| Compound | Space group | System | Method | Remark | Result |
|---|---|---|---|---|---|
| CuLaCaTe$_{3}$ | P2$_{1}$/m, #11 | (010) surface plane, 8.6 Å thick | LDA | doubtful: it includes the strain energy of another functional's geometry | surface energy per unit area 0.63 J/m2 |
| Mg3LaY2Ir3 | Amm2 | (010) surface, 12.5 Å film | mBEEF | doubtful: it includes the strain energy of another functional's geometry | surface energy per unit area 1.28 J/m2 |
| Ni$_{2}$CoW | I4/mmm, #139 | (100) surface plane, 5.2 Å thick | r2SCAN-L | doubtful: it includes the strain energy of another functional's geometry | surface energy per unit area 2.80 J/m2 |
| SbS$_{2}$ | C2/m, #12 | - | HSE06+D3 | - | lattice parameter a 15.17 Å; unit-cell parameter b 3.892 Å; lattice constant c 11.83 Å; lattice parameter β (conventional cell) 123.4 deg |
| NiRu$_{3}$Zr$_{2}$Ge$_{3}$ | Amm2, #38 | - | PBEsol | - | D(E) averaged from about 0.4 eV below to about 0.4 eV above E$_{F}$ 0.653 states/eV per atom; G$_{VRH}$ 63.73 GPa; Young's modulus E in the Hill approximation 172.6 GPa; maximum zone-centre vibrational frequency of the computational cell 299.7 1/cm; ν$_{VRH}$ 0.354; isotropic aggregate V$_{P}$ 5.542 km/s |
| YNi2Ga | - | (11-20) film, about 12 Å thick (on the ordered crystal's own axes), with In for the outermost Ga | PBEsol | - | D(E) averaged from about 0.2 eV below to about 0.2 eV above E$_{F}$ 0.702 states/eV per atom |
| geikielite (TiMgO$_{3}$) | - | Mo at the Ti position ($\mathrm{Mo_{Ti}}$), 1 in every 8 substituted | r2SCAN | - | net μ$_{spin}$ per cell 2 μ_B |
| PtRu$_{2}$Nb | P4/mmm, #123 | neutral antisite Pt on the Nb sublattice ($\mathrm{Pt_{Nb}}$), 32 atoms/cell | PBEsol | - | D(E) averaged from about 0.4 eV below to about 0.4 eV above E$_{F}$ 0.865 states/eV per atom |
| CsPS$_{3}$ | Immm, #71 | Sb at the S position ($\mathrm{Sb_{S}}$) (5-fold site), 1 in every 18 substituted | LDA | - | net μ$_{spin}$ per cell 1 μ_B; highest spin magnetic moment among all atomic sites 0.851 μ_B |
| ordered BaMg$_{1.5}$Zn$_{0.5}$ | R$\bar{3}$m, #166 | neutral interstitial H ($\mathrm{H_{i}}$), 24 atoms/cell | r2SCAN | - | maximum host-atom displacement 0.328 Å |
| NiCo$_{2}$Fe$_{2}$ | I4mm, #107 | (110) surface plane, 5.2 Å thick | r2SCAN | - | surface energy per unit area 2.45 J/m2 |
| Sn$_{4}$Ir$_{4}$Zr$_{3}$Hf | Pm, #6 | - | LDA | doubtful: it includes the strain energy of another functional's geometry | E$_{f}$ -0.58 eV atom⁻¹ |
| Pd2Ni | C2/m | (100) surface, 9.8 Å film | r2SCAN | - | magnetic moment 0.51 μB per atom |
| TiCrIr6 | P-6m2 | Ni substituting for Ir (site 2 of 2), 1 in 18 | r2SCAN | - | lattice parameter a 5.411 Å; lattice constant c 4.328 Å; average bond length at the dopant site (12 nearest neighbors) 2.678 Å; per-atom volume change ΔV/V$_{0}$ -0.931 % |
| Pb4Sn3S7 | Cm | neutral Sn-on-Pb antisite (site 3 of 4), 42-atom cell, from the pure elements | revTPSS | doubtful: it includes the strain energy of another functional's geometry | defect formation enthalpy ΔH$_{f}$ 0.23 eV |
| K$_{2}$CsAt$_{3}$ | P$\bar{3}$m1, #164 | - | HSE06 | - | calculated lowest direct bandgap 3.865 eV |
| VLiRb$_{2}$S$_{4}$ | Fddd, #70 | (010) surface plane, 9.8 Å thick | PBEsol | - | E$_{vac}$ − E$_{CBM}$ 4.32 eV |
| AlNdGe$_{2}$ | P$\bar{3}$m1, #164 | - | MACE-MPA-0 (machine-learned potential) | - | E$_{f}$ -0.50 eV atom⁻¹ |
| SnHfSc | P4/nmm, #129 | - | r2SCAN | - | lattice parameter a 4.232 Å; lattice constant c 7.814 Å; volumetric mass density 8.119 g/cm³; mean distance to the closest neighbouring atom 3.008 Å; minimum interatomic distance 2.993 Å |
| RbCsBr$_{2}$F$_{2}$ | I4mm, #107 | (110) surface plane, 11.8 Å thick | MS0 | - | calculated band-gap energy 3.30 eV |
| GaAuSe$_{2}$ | Pna2$_{1}$, #33 | (010) surface plane, 12.8 Å thick | LDA | - | ionization potential 5.77 eV |
| AuSb$_{2}$F$_{12}$ | P$\bar{1}$, #2 | neutral F vacancy defect ($\mathrm{Vac_{F}}$) (site 2 of 6), 30 atoms/cell | r2SCAN | doubtful: a label or description may not fit the structure that was computed | D(E) averaged from about 0.4 eV below to about 0.4 eV above E$_{F}$ 0.194 states/eV per atom |
| PdAgSn2 | - | (11-20) film, about 10 Å thick, with Ga for the outermost Sn | HSE06 | - | D(E) averaged from about 0.2 eV below to about 0.2 eV above E$_{F}$ 0.398 states/eV per atom |
| InSc$_{2}$Mg | Pmmm, #47 | (110) surface plane, 10.3 Å thick | PBEsol | - | surface energy per unit area 1.19 J/m2 |